Computed values

compound, case, functional, remark, result
2×1-reconstructed (100) face of germanium with one hydrogen atom chemisorbed on every dimer atom, "band of the C-H stretch of CH2 bonded to C and N (mixed with the symmetric C-H stretch of CH3 bonded to N; antisymmetric C-H stretch of CH2 bonded to C and N; the lower in wavenumber of 2 such; one mode per cell) at the reacting site after the step Ge-H* + Hf(NEtMe)4 → Ge-Hf(NEtMe)3* + HNEtMe, computational cell 1.3 nm² in area", rev-vdW-DF2, not checked against measurements; the product may have lower forms, out-of-plane IR intensity per cell 1.4 km/mol
OH adsorbed on fluorinated anatase TiO₂(001) with 4.7 terminal F per nm², "undissociated, 0.78 molecules/nm²", r²SCAN+rVV10, the real surface's reconstruction is left out, "sum of the net atomic Bader charges over the adsorbate -0.44 e; adsorption-induced change in vacuum level, ΔE_vac -0.19 eV; absolute net spin population of the adsorbate from Hirshfeld analysis 0.00 μ_B"